Within SevenNet-l3i5 (machine-learned potential), the O(i)^0 defect in CsRu2As2 [I4/mmm] (relative to the pure elements, supercell of 25 atoms) is found to have a defect formation enthalpy ΔHf of -1.80 eV.
A neutral H vacancy in K2NaRhH6 [P-3m1] (30-atom cell, from the pure elements) was studied in LAK (remark: doubtful: it includes the strain energy of another functional's geometry), where its defect formation enthalpy ΔHf equals 1.18 eV.
The Ca(i)^0 defect in Ca2Rh3NiGa4 [P-4m2] (relative to the pure elements, supercell of 30 atoms) was studied in rMS-RPBEl (remark: doubtful: it includes the strain energy of another functional's geometry), where its defect formation enthalpy ΔHf equals 3.74 eV.
Within r²SCAN, the Va(Ti)^0 defect in TiV2NiSi2 [R-3m] (relative to the pure elements, supercell of 24 atoms) is found to have a defect formation enthalpy ΔHf of 4.13 eV.
The Pt(Nb)^0 defect (site 2 of 2) in a sheet of PtSnNb2S8 (relative to the pure elements, supercell of 36 atoms) was studied in HSE (remark: doubtful: it includes the strain energy of another functional's geometry), where its defect formation enthalpy ΔHf equals 2.04 eV.
Within HSE06+D3(BJ), the Li(i)^0 defect in In4Se3S [Pmm2] (relative to the pure elements, supercell of 32 atoms) (remark: doubtful: it includes the strain energy of another functional's geometry) is found to have a defect formation enthalpy ΔHf of -0.55 eV.
Within r2SCAN+rVV10, the Vac(Co)^0 defect (site 2 of 2) in MgCo [Fd-3m] (24-atom cell, Mg-rich growth conditions) (remark: doubtful: it includes the strain energy of another functional's geometry) is found to have a defect formation enthalpy ΔHf of 0.92 eV.
Within r2SCAN+D3(BJ), the O(i)^0 defect in MgSn2O3 [Pmmn] (relative to the pure elements, supercell of 24 atoms) is found to have a defect formation enthalpy ΔHf of -2.64 eV.
Within GGA-PBEsol, a neutral Ca vacancy in Ca2RhPd3Ge4 [P-4m2] (40-atom cell, from the pure elements) is found to have a defect formation enthalpy ΔHf of 3.30 eV.
The Vac(Fe)^0 defect (next to 8 Fe, 2 Ge and 2 Si) in Fe6GeSi [P4/mmm] (relative to the pure elements, supercell of 32 atoms) was studied in N12 (remark: doubtful: it includes the strain energy of another functional's geometry), where its defect formation enthalpy ΔHf equals 1.80 eV.
The Vac(Se)^0 defect (site 1 of 4) in Pt4S3Se4Te [Cm] (relative to the pure elements, supercell of 24 atoms) was studied in r2SCAN+rVV10, where its defect formation enthalpy ΔHf equals 1.61 eV.
Within r2SCAN+rVV10, the H(i)^0 defect in In3Al4As7 [Cm] (relative to the pure elements, supercell of 42 atoms) is found to have a defect formation enthalpy ΔHf of 1.62 eV.
Within vdW-DF2, the Zn(La)^0 defect in La2ZnGe [Fm-3m] (relative to the pure elements, supercell of 32 atoms) (remark: doubtful: it includes the strain energy of another functional's geometry) is found to have a defect formation enthalpy ΔHf of 0.28 eV.
The Vac(Zn)^0 defect in Ni4Zn [R-3m] (35-atom cell, Ni-rich growth conditions) was studied in PET-OMat-S (machine-learned potential), where its defect formation enthalpy ΔHf equals 0.64 eV.
Within GGA-PBEsol, the Vac(Nb)^0 defect in NbCrPt6 [P4/mmm] (relative to the pure elements, supercell of 32 atoms) is found to have a defect formation enthalpy ΔHf of 2.99 eV.
The Vac(N)^0 defect (site 1 of 3) in GaAlNP [Cm] (relative to the pure elements, supercell of 36 atoms) was studied in HSE (remark: doubtful: it includes the strain energy of another functional's geometry), where its defect formation enthalpy ΔHf equals 3.90 eV.
Within LDA, the Vac(Cu)^0 defect (site 3 of 3) in Mg2Cu5Ga4 [Fmmm] (relative to the pure elements, supercell of 33 atoms) (remark: doubtful: it includes the strain energy of another functional's geometry) is found to have a defect formation enthalpy ΔHf of 0.81 eV.
Within LDA, the Vac(Zr)^0 defect in Mg2ZrTiN4 [P2/m] (relative to the pure elements, supercell of 48 atoms) (remark: doubtful: it includes the strain energy of another functional's geometry) is found to have a defect formation enthalpy ΔHf of 11.16 eV.
A neutral Co-on-Pd antisite in delafossite PdCoO2 [R-3m] (28-atom cell, from the pure elements) was studied in LDA (remark: doubtful: it includes the strain energy of another functional's geometry), where its defect formation enthalpy ΔHf equals 0.74 eV.
The P(Hg)^0 defect in Cs4HgP2 [R-3m] (relative to the pure elements, supercell of 28 atoms) was studied in PET-OMat-S (machine-learned potential) (remark: doubtful), where its defect formation enthalpy ΔHf equals 0.22 eV.
Within r²SCAN, the Sn(i)^0 defect in Sr2PbO4-type cadmium orthostannate (relative to the pure elements, supercell of 28 atoms) (remark: doubtful) is found to have a defect formation enthalpy ΔHf of 6.02 eV.
Within r²SCAN, the Ag(i)^0 defect in Ag5PS4Cl2 [Cm] (relative to the pure elements, supercell of 36 atoms) is found to have a defect formation enthalpy ΔHf of 1.84 eV.
A neutral O interstitial in HfNbTi2O8 [C222] (36-atom cell, from the pure elements) was studied in r²SCAN, where its defect formation enthalpy ΔHf equals -2.35 eV.
Within GGA-PBEsol, a neutral Al-on-Ag antisite (12-fold site) in Ag2Al [P-62m] (27-atom cell, Al-rich) is found to have a defect formation enthalpy ΔHf of 0.42 eV.